* Fe3Co2 (I4/mmm), +1.5% biaxial strain in the (001) plane: revPBE electronic DOS in a window of about ±0.2 eV centered on the Fermi energy 0.626 states/eV per atom, degree of spin polarisation around E$_F$ -54.14 %, maximum atom-resolved spin moment 2.787 μ_B
* SnSeTe, 2D slab, on the lattice of WSeTe: DFT-LDA (remark: doubtful) electronic DOS in a window of about ±0.2 eV centered on the Fermi energy 0.529 states/eV per atom
* FeBiBr (Pmn2$_1$, #31): r²SCAN electronic DOS in a window of about ±0.2 eV centered on the Fermi energy 0.507 states/eV per atom, degree of spin polarisation around E$_F$ -10.11 %, maximum atom-resolved spin moment 2.637 μ_B
* fcc Sn: r²SCAN+rVV10 electronic DOS in a window of about ±0.2 eV centered on the Fermi energy 0.504 states/eV per atom
* OsFeNi6 (C2/m), +1.5% biaxial strain in the (001) plane: GGA-PBE electronic DOS in a window of about ±0.2 eV centered on the Fermi energy 1.170 states/eV per atom, degree of spin polarisation around E$_F$ -17.43 %, maximum atom-resolved spin moment 2.943 μ_B, strain energy 5.270 meV/atom, average in-plane stress (tensile positive) 4.708 GPa
* InGaSbCl (P3m1, #156): LDA (VWN) electronic DOS in a window of about ±0.2 eV centered on the Fermi energy 0.283 states/eV per atom
* NbWTe4 (P-6m2): optB88-vdW electronic DOS in a window of about ±0.2 eV centered on the Fermi energy 0.549 states/eV per atom
* TaSi4C5 (Imm2): r²SCAN electronic DOS in a window of about ±0.2 eV centered on the Fermi energy 0.179 states/eV per atom
* KLiAu2 (P4/mmm), at 2 GPa: PW91 electronic DOS in a window of about ±0.2 eV centered on the Fermi energy 0.233 states/eV per atom
* VTa$_2$NbC$_4$ (Pmm2, #25), -0.75% uniaxial strain along [100]: r²SCAN+rVV10 (remark: doubtful: the average over energy may be far from the value at the Fermi level itself, and can even change the other way) electronic DOS in a window of about ±0.2 eV centered on the Fermi energy 0.396 states/eV per atom
* Ta3SiGe4 (P-43m): r²SCAN electronic DOS in a window of about ±0.2 eV centered on the Fermi energy 0.674 states/eV per atom
* CdZnTe$_2$ (R$\bar{3}$m, #166): vdW-DF-cx electronic DOS in a window of about ±0.2 eV centered on the Fermi energy 0.440 states/eV per atom, avg. Fermi velocity v$_F$ 5.321 10⁵ m/s